Computed values

| Crystal | Case | Theory | Remark | Shortest bond length O-Al [Å] | Longest bond length O-Al [Å] |
|---|---|---|---|---|---|
| amorphous Al2O3 with 7.2 OH groups/nm² | surface O atom (bonded to 3 Al; 3.3 Å below the adsorbate-free surface's top heavy atom) beside reacted Ta(NMe2)5 (turned into C10H31N5Ta (with H from the slab, on O)), 0.45 nm⁻² coverage | r2SCAN+rVV10 | one small patch, and a learned potential made the glass; the surface is metastable, as it has a lower form; other products may be lower | 1.75 | 2.04 |